First-principles data

HSE06 predicts that CaCuP2 [Cmcm] has a computed E_gap of 0.00 eV. rSCAN gives silver gold vanadium selenide (AgAu₂VSe₄) [P4̄2m] a computed E_gap of 0.46 eV. PBEsol gives the (110) surface plane of Ti-Ta-W compound TiTa₄W₅ [P4/mmm] (6.8 Å film) a computed E_gap of 0.00 eV. HSE06 gives the (110) surface plane of calcium yttrium sulfide (CaYS₂) [P4/mmm] (5.5 Å film) a computed E_gap of 0.00 eV. HSE12s gives Ga₆PAs₂Sb₃ [Cm] a computed E_gap of 0.72 eV. HISS gives the (112̄0) surface plane of Co-Pd-Ni compound Co₂PdNi [P6̄m2] (5.1 Å film) a computed E_gap of 0.00 eV. r2SCAN+SOC gives the (100) surface plane of Mg-Ag-In compound Mg₂Ag₂In [P4/mbm] (11.3 Å film) a computed E_gap of 0.00 eV. HSE06 gives the (11-20) surface of Al5As2Sb3 [R3m] (8.4 Å film) a computed E_gap of 1.43 eV. HSE06 gives platinum gold boride (PtAuB₂) [F222] a computed E_gap of 0.00 eV. HSE06 predicts that BaAg2SnS3Se [P1] has a computed E_gap of 1.18 eV. HISS+SOC gives the (010) surface plane of calcium cadmium antimonide (Ca₂CdSb₂) [Pnma] (4.6 Å film) a computed E_gap of 1.32 eV. HSE06 gives the La-Co-Al-Sn compound La₃CoAl₃Sn₂ [P6̄2m] a computed E_gap of 0.00 eV. HSE06 gives the (100) surface of Zn2GaPN4 [I-4] (11.1 Å film) a computed E_gap of 1.94 eV. optB86b-vdW predicts that Si₂C₃ [Cm] has a computed E_gap of 0.76 eV. HSE12s predicts that the (112̄0) surface plane of HfZrCSb [P3̄m1] (5.1 Å film) has a computed E_gap of 0.00 eV. HSE06 predicts that MgGaAlSe₂S₂ [C2] has a computed E_gap of 3.56 eV.